Calculated properties

* LaTh in P4/mmm: r2SCAN meta-GGA volume per atom 33.8 Å^3/atom